Simulation summary

Formula, Space group, Case, Functional, Remark, Result, measured
Ga2OCl4, P-1, (111) surface, r²SCAN+rVV10, -, E_surf 0.23 J/m2, -
GaPSe4, #82, -, DFT-r2SCAN, -, ΔH_f -0.37 eV atom⁻¹, -
cubic yttrium oxyfluoride, #216, temperature: 300, "Boltzmann equation in PET-MAD, on a structure that the potential relaxed and DFT didn't", -, "mean phonon thermal conductivity κ_ph at room temperature from the Peierls-Boltzmann equation with a learned interatomic potential 11.70 W/m-K; lattice contribution to the thermal conductivity at room temperature, maximum over all directions (Boltzmann transport, machine-learnt potential) 11.70 W/m-K; MLIP-BTE phonon thermal conductivity at room temperature, minimised over all directions 11.70 W/m-K; κ_ph anisotropy ratio (max/min, 300 K, MLFF + BTE) 1.00; orientation-averaged phonon thermal conductivity at room temperature excluding phonon-isotope scattering (BTE with MLIP force constants) 11.70 W/m-K; average phonon broadening relative to mode frequency at room temperature from the BTE with a machine-learning force field 2.80 %", -
monoclinic LaTaO4, P21/c, -, Boltzmann equation in r²SCAN, -, "r2SCAN BTE coherent share of κ_lat at room temperature 19.91 %; anisotropy factor κ_lat(max)/κ_lat(min) at room temperature from the BTE with the r2SCAN meta-GGA 2.40; lattice thermal conductivity along the least conductive direction at room temperature (r2SCAN) 1.70 W/m-K; ⟨Γ/ω⟩ (phonon BTE, r2SCAN, 300 K) 2.78 %; direction-averaged lattice contribution to the thermal conductivity at room temperature from Boltzmann transport theory at the r2SCAN level 2.79 W/m-K", -
GdAlB2O6, #72, -, DFT-r2SCAN, the magnetic order is undecided, maximum local magnetic moment 6.91 μB; magnetization 0.00 T; energy change from FM to the most stable non-FM ordering 0.0 meV per magnetic atom, -
ZrNb2C3, P63/mmc, (10-10) surface, DFT-r2SCAN, -, E_surf 2.05 J/m2, -
Li5Ti4Nb5SiO25, P1, -, DFT-HSE06, -, computed band gap 3.81 eV, -
AgVS2, Cm, -, r²SCAN+rVV10, -, crystal density 5.12 g/cm3; energy of cohesion 4.37 eV atom⁻¹, -
zinc silicon arsenide, #33, "start: r²SCAN, carriers: holes", G0W0@r²SCAN, -, "m_h* (G0W0, lightest direction) 0.21 mₑ; maximum directional hole effective mass (G₀W₀) 0.95 mₑ; assured DOS mass m_d* for holes from G₀W₀ 0.42 mₑ; G₀W₀ valence-band complexity factor 1.1; assured p-type complexity factor calculated with G0W0 1.1", -
HgLi4P2, #9, -, r²SCAN+rVV10, -, mean atomic volume 15.6 Å³/atom, -
strontium cyanamide, #58, -, "HSEsol, of the electrons alone, at long wavelengths", -, refractive index (RI) 1.753; optical birefringence 0.288, -
zinc-blende CdTe, F-43m, -, DFT-HSE06, -, computed band gap 1.57 eV, "band gap = 1.5 eV (sphalerite, at Γ)"